Within r2SCAN+rVV10, triclinic Ag3 As12 Ge3 K1 Si3 Sn4 (P1, no. 1) is found to have a volume of 24.1 Å3/atom. Within r²SCAN, Lu2W3O12 (R-3c) is found to have a total (electronic + ionic) dielectric constant of 5.9. orthorhombic Ba2 Cu1 Y1 (Cmcm, no. 63) was studied in r²SCAN, where its spin polarization of the current (negative for minority spin) equals 0.00 %, its lowest intraband plasma frequency over all polarization directions equals 0.61 eV, its max. eigenvalue of the ω_p tensor equals 2.03 eV, its bulk resistivity times mean free path, ρ_0λ equals 44.7 10⁻¹⁶ Ω m², its minimum ρλ over the transport axes equals 29.6 10⁻¹⁶ Ω m² and its product of bulk resistivity and mean free path along the least favourable axis equals 268.4 10⁻¹⁶ Ω m². Within r²SCAN, trigonal Ba1 Ge1 O6 Te1 (P312, no. 149) is found to have a magnetic moment per atom of 0.00 Bohr magnetons per atom. Tl4O3 (P21/m) was studied in r²SCAN, where its calculated smallest direct band-gap energy E_g,dir equals 1.37 eV. Within r2SCANh, Sm8Si4O14Te5Se (I41/amd) is found to have an electronic contribution to the dielectric constant of 5.76, a frequency of the softest optical mode at the Brillouin-zone center of 18 cm-1 and a highest zone-centre vibrational frequency including the LO shift of 990 cm-1. zinc-blende beryllium oxide was studied in evGW0 from r2SCAN, where its minimum direct band gap (evGW0) equals 11.47 eV. When BeO (P63mc) is measured, the band gap is 10.59 eV (ground-state structure, not zinc-blende; at Γ). Within r2SCAN+rVV10, orthorhombic Bi2 Nb1 Rb7 Sb2 (Pmn2₁, no. 31) is found to have a r2SCAN phonon thermal conductivity in the a direction at 300 K from Boltzmann transport theory of 0.26 W/(m K), a κ_ph(300 K) parallel to b from the Peierls–Boltzmann equation at the r²SCAN level of 0.27 W/(m K), a c-axis κ_lat at 300 K from first-principles Boltzmann transport (r²SCAN) of 0.31 W/(m K), a phonon mean free path at which the normalized cumulative κ_L reaches 0.5 (BTE with r2SCAN, T = 300 K) of 10.5 nm, a directionally averaged lattice thermal conductivity κ_l at 300 K for a monoisotopic composition (Peierls–Boltzmann equation, r2SCAN) of 0.28 W/(m K) and a Γ_4ph/Γ_total of heat-carrying phonons at 300 K (r2SCAN, BTE) of 13.3 %. tetragonal Cu3 Ga3 Ge4 Hg2 Te16 (P4̄, no. 81) was studied in derived from AMSET without the carriers' screening of phonons (r2SCAN's bands fitted to HSE06's, with spin-orbit coupling), and from the phonons' Boltzmann equation (r2SCAN), where its peak n-type ZT at 600 K with the lattice thermal conductivity scaled from 300 K equals 0.81. Within r2SCAN+rVV10, orthorhombic Cs2 Te2 Zn1 (Ibam, no. 72) is found to have a magnetic moment per atom of 0.00 Bohr magnetons per atom. tetragonal Au2 Cu1 Nb1 Te4 (P4̄2m, no. 111) (temperature: 300) was studied in Boltzmann equation in r2SCAN, where its orientation-averaged phonon thermal conductivity at 300 K from r²SCAN Boltzmann transport calculations equals 2.66 W/(m K), its lattice thermal conductivity along the least conductive direction at 300 K (BTE, r2SCAN) equals 2.59 W/(m K), its r2SCAN Boltzmann-transport lattice thermal conductivity anisotropy (highest/lowest direction) at 300 K equals 1.04, its average frequency-normalised phonon linewidth at 300 K (Boltzmann transport, r2SCAN) equals 2.56 % and its ratio of coherence conductivity κ_c to total lattice thermal conductivity κ_L at 300 K (BTE with the r2SCAN functional) equals 1.19 %. CrTiO2N (P-1) was studied in r²SCAN, where its calculated smallest direct band-gap energy E_g,dir equals 1.73 eV.